First-principles data

| crystal | symmetry | method | E_form [eV per atom] |
|---|---|---|---|
| γ-magnesium silver antimonide | - | r2SCAN+rVV10 | -0.25 |
| Mg3Ni6Si5 | Pmmn | r²SCAN | -0.42 |
| AtCa3Cl5 | Cmmm | r2SCAN+rVV10 | -2.55 |
| Bi2RhSr6 | P-62m | r2SCAN+rVV10 | -0.66 |
| PaPdSi | P3m1 | r²SCAN | -0.75 |
| Li2O2PrSe2Tb | P4mm | r²SCAN | -2.62 |
| Mn3Nb2Ni | R-3m | r²SCAN | -0.09 |
| Ag2Ca6Mg | Immm | r²SCAN | -0.17 |
| Au2InSb | Pm | r²SCAN | -0.12 |
| Au14GeSb | Amm2 | r²SCAN | 0.07 |
| ClGaHgTe | P3m1 | r2SCAN+rVV10 | -0.55 |
| As2AuSn3 | Immm | r²SCAN | -0.05 |